Within HSEsol, Nb6MoZn [I4/mmm] is found to have a computed Eg of 0.00 eV.